Computed values

Calculations on amorphous Si0.8Hf0.2O2 on Ge7Sn with r²SCAN with hybrid band edges (remark: a learned potential made the glass; this method failed its lab check) yield a CBO (Si₀.₈Hf₀.₂O₂ relative to Ge₇Sn) of 4.623 eV and a VBO (hole barrier) of 4.314 eV.
With r²SCAN with HSE06 band edges, we obtain for Ti2Ga3 on β-Ga2O3(100) (remark: this method failed its lab check) an n-type Schottky barrier height of 0.18 eV and a p-type Schottky barrier height of 4.00 eV.
With r²SCAN with HSE06 band edges, we obtain for Ni2In on AlGaSb2(001) (remark: this method failed its lab check) an n-type Schottky barrier height of 0.43 eV and a p-type Schottky barrier height of 0.42 eV.
With r²SCAN+rVV10 with HSE06 band edges, we obtain for hexagonal TaSi₂(0001)/PbFCl-type LaSF(001) (remark: this method failed a lab check: a barrier's change between two metals on one substrate) an n-type Schottky barrier height of 0.01 eV and a p-type Schottky barrier height of 2.34 eV.